Within LDA, HfIr2 (Fd-3m, #227) is found to have a formation energy from the elements of -0.7 eV/atom.

O6TeW (P21, #4) was studied in PBE (remark: doubtful: it includes the strain energy of another functional's geometry), where its formation energy from the elements equals -1.4 eV/atom.

Within MACE-MPA-0 (machine-learned potential), Hf2CSi (Pmmn) is found to have a formation energy from the elements of -0.7 eV/atom.

Mn2Pd3Ag3 (I4mm) was studied in SevenNet-l3i5 (machine-learned potential), where its formation energy from the elements equals -0.1 eV/atom.